{"compound": "CrB-type HfAl", "system": "elements: metals", "method": "r2SCAN meta-GGA", "minimum anti-site pair energy [eV]": 2.24}
{"compound": "orthorhombic CaPtSn", "space_group": "#62", "method": "r2SCAN meta-GGA", "formation energy [eV atom⁻¹]": -1.00}
{"compound": "monoclinic RbSbS3", "space_group": "#4", "system": "gap: HSE06, wavelength: 589, thickness: 500", "method": "r²SCAN+rVV10 with independent particles and HSE06's gap, at long wavelengths", "static refractive index in the independent-particle approximation": 2.34, "Δn(ω→0) in the IPA": 0.215}
{"compound": "AcSBr", "space_group": "R-3m", "system": "(0001) surface", "method": "r²SCAN+rVV10", "E_vac − E_VBM [eV]": 6.44}
{"compound": "trigonal SiBCP", "space_group": "#156", "system": "(01-11) surface", "method": "r²SCAN+rVV10", "remark": "may be polar", "surface energy [J/m2]": 2.60}
{"compound": "cubic InGa3As4", "space_group": "#215", "method": "r2SCAN meta-GGA", "shear modulus [GPa]": 41, "Young's modulus E [GPa]": 102}
{"compound": "tetragonal RbKSn2", "space_group": "#142", "system": "(101) surface", "method": "r²SCAN+rVV10", "surface energy [J/m2]": 0.32}
{"compound": "tetragonal Y2NiAg2", "space_group": "#139", "method": "r2SCAN meta-GGA", "net magnetic moment μ [μB per atom]": 0.00}
{"compound": "T′-Nd2CuO4", "method": "HSE06 hybrid DFT", "remark": "4f levels left out", "computed Eg [eV]": 2.34}
{"compound": "tetragonal HfGaAlSi", "space_group": "#119", "method": "r2SCAN meta-GGA", "formation energy [eV atom⁻¹]": -0.39}
{"compound": "tetragonal Ta2Os", "space_group": "#139", "system": "(110) surface", "method": "r2SCAN meta-GGA", "work function φ [eV]": 4.60}
{"compound": "trigonal Ir2Si3", "space_group": "#164", "method": "r2SCAN meta-GGA", "net magnetic moment μ [μB per atom]": 0.00}
{"compound": "Ca3MgCdO5", "space_group": "Cm", "method": "r2SCAN meta-GGA", "splitting between the top two valence bands at the VBM [eV]": 0.42, "minimum energy spacing between the highest and second-highest valence bands near the band edge [eV]": 0.25, "depth of the highest opposite-spin valence state below the valence band maximum [eV]": 0.00}
{"compound": "orthorhombic Na3SbO", "space_group": "#36", "method": "r²SCAN+rVV10", "density ρ [g/cm3]": 2.92, "cohesive energy [eV atom⁻¹]": 2.85}
{"compound": "orthorhombic Li11Zr24N36", "space_group": "#47", "method": "r2SCAN meta-GGA", "V/N [Å³ per atom]": 11.9}
{"compound": "CsSe4S5", "space_group": "P-1", "method": "r²SCAN+rVV10", "shear modulus [GPa]": 7, "Young's modulus E [GPa]": 19}
{"compound": "orthorhombic TiGeSi", "space_group": "#63", "method": "GGA-PBEsol", "shear modulus [GPa]": 97, "Young's modulus E [GPa]": 233}
{"compound": "Zr3TaC4", "space_group": "Pm-3m", "method": "DFT-LDA", "formation energy [eV atom⁻¹]": -0.88}
{"compound": "monoclinic Mg2CdSe3", "space_group": "#9", "method": "HSEsol", "computed smallest valence-to-conduction band separation at the same k-point [eV]": 2.79, "computed band-gap energy (incl. SOC) [eV]": 2.66, "density ρ [g/cm3]": 4.15, "energy above the lowest-energy combination of other phases [meV atom⁻¹]": 21}
{"compound": "TlGe23Si11O68(AsO4)", "space_group": "P1", "method": "r2SCAN meta-GGA", "net magnetic moment μ [μB per atom]": 0.00}
{"compound": "orthorhombic SrCo2GeN", "space_group": "#63", "method": "r2SCAN meta-GGA", "density ρ [g/cm3]": 6.61, "energy above the lowest-energy combination of other phases [meV atom⁻¹]": 32, "cohesive energy [eV atom⁻¹]": 4.38, "Fermi-level density of states [per eV per atom]": 0.37}
{"compound": "tetragonal Ta41Sb8Se8", "space_group": "#123", "method": "r2SCAN meta-GGA", "remark": "the magnetic order is undecided", "net magnetic moment μ [μB per atom]": 0.00}
{"compound": "orthorhombic Pd5Cu2Ge", "space_group": "#55", "system": "(201) surface, slab: large", "method": "RPBE", "Ead of H using RPBE [eV]": -0.27, "Ead of S using RPBE [eV]": -1.01, "RPBE adsorption energy of H relative to that of S [eV]": 0.74}
{"compound": "rhombohedral Sn4TeSe7", "space_group": "#160", "method": "r²SCAN+rVV10", "compression modulus [GPa]": 39}